Fe₂MoB₄ [Immm] by r²SCAN => mass density 7.11 g/cm³, energy above the convex hull of competing phases 30 meV atom⁻¹, cohesion energy 5.99 eV atom⁻¹, density of states at the Fermi level 0.31 per eV per atom
AgLiC₂ [P6̄m2] by r²SCAN+D4 => mass density 3.59 g/cm³, energy above the convex hull of competing phases 446 meV atom⁻¹
Sn₂PS [R3̄m] by r²SCAN => mass density 5.50 g/cm³, density of states at the Fermi level 0.418 per eV per atom
KPd3Si2 [Imma] by r²SCAN => mass density 6.54 g/cm³, cohesion energy 4.32 eV atom⁻¹, density of states at the Fermi level 0.176 per eV per atom
NbPtNBr₄ [P4] by r²SCAN+rVV10 => mass density 5.47 g/cm³, energy above the convex hull of competing phases 444 meV atom⁻¹, cohesion energy 3.73 eV atom⁻¹
RuIrBeB2 [I4mm] by r²SCAN+rVV10 => mass density 11.15 g/cm³, energy above the convex hull of competing phases 65 meV atom⁻¹, cohesion energy 6.53 eV atom⁻¹, density of states at the Fermi level 0.19 per eV per atom
beta-BiI by r²SCAN+rVV10 => mass density 6.85 g/cm³, energy above the convex hull of competing phases 12 meV atom⁻¹, cohesion energy 2.30 eV atom⁻¹
VO₃H₂ [C2/c] by r²SCAN+rVV10 => mass density 3.36 g/cm³, cohesion energy 4.90 eV atom⁻¹ [measured: density 3.24 g/cm³ (duttonite, calculated from X-ray cell)]
GaPt₂Sc [P6₃/mmc] by r²SCAN => mass density 12.29 g/cm³, energy above the convex hull of competing phases 7 meV atom⁻¹, cohesion energy 5.66 eV atom⁻¹, density of states at the Fermi level 0.59 per eV per atom
beta-SnS [Cmcm] by vdW-DF-cx => mass density 5.37 g/cm³ [measured: SnS (herzenbergite, Pnma): density 5.22 g/cm³]
RbTa(BO3)2 [R-3] by r²SCAN => mass density 4.84 g/cm³, energy above the convex hull of competing phases 11 meV atom⁻¹, cohesion energy 6.58 eV atom⁻¹
KGeTe [Cmcm] by GGA-PBEsol => mass density 3.70 g/cm³, density of states at the Fermi level 0.37 per eV per atom
LaCu2In [Fm-3m] by r²SCAN => mass density 7.86 g/cm³, energy above the convex hull of competing phases 66 meV atom⁻¹, cohesion energy 3.82 eV atom⁻¹, density of states at the Fermi level 0.35 per eV per atom
PtNiV [Imm2] by r²SCAN => mass density 13.15 g/cm³, cohesion energy 5.45 eV atom⁻¹, density of states at the Fermi level 0.772 per eV per atom
In₃Y₅ [I4/mcm] by r²SCAN => mass density 5.73 g/cm³, energy above the convex hull of competing phases 0 meV atom⁻¹, cohesion energy 4.03 eV atom⁻¹, density of states at the Fermi level 0.53 per eV per atom
In₄CdRb₂As [Pmmn] by GGA-PBEsol => mass density 5.69 g/cm³, density of states at the Fermi level 0.23 per eV per atom